Simulation summary

r2SCAN+U gives MgCr3O(PO4)3 (space group P21/m) a logarithmic volume derivative of the magnetic moment of 0.05 and a bulk modulus B of 73.9 GPa.

r2SCAN shifted to the HSE06 gap predicts that KSb(PO4)2 (space group R-3) has a RI (long-wavelength limit) of 1.62, an ion-clamped dielectric constant of 2.63, a n at 589 nm of 1.64, a long-wavelength refractive-index anisotropy of 0.048, a 589 nm birefringence of 0.054 and a V_d of 54.

r2SCAN+rVV10 gives CdSn2F6·6H2O (space group P-1) an electron m* at 16° relative to [01−1] of 0.62 m_0, a m_e* at 7° from the (100) plane normal of 1.1 m_0 and an electron m* at 15° relative to [011] of 1.6 m_0.

r2SCAN shifted to the HSE06 gap predicts that FrCu3O2 (space group P-3m1) has a calculated excess of the optical onset over the energy gap of 0.05 eV, a direct absorption onset at α = 10 μm⁻¹ of 3.39 eV, a linear absorption coefficient (direct transitions, 589 nm) of 0.00 per μm and a η_max of an ideal 0.5 μm thick solar cell (direct transitions only) of 7.5 %.